| Formula | Space group | Functional | Result |
|---|---|---|---|
| Cu3MgFe2O8 | No. 12 | r2SCAN+U | volume 14.6 Å³ per atom |
| Ti2Ta5 | I4/mmm | r2SCAN meta-GGA | formation energy 0.04 eV per atom |
| Sc3Ni4Ge4 | Immm | r2SCAN+rVV10 | net magnetic moment 0.00 μB per atom |
| Dy2Fe5B4 | No. 69 | r2SCAN+DMFT at 600 K with a fixed double counting, paramagnetic, with an assumed rate for phonons | resistivity at 600 K by DMFT 120 μΩ cm; paramagnet's Seebeck coefficient at 600 K by DMFT 0.0 μV/K |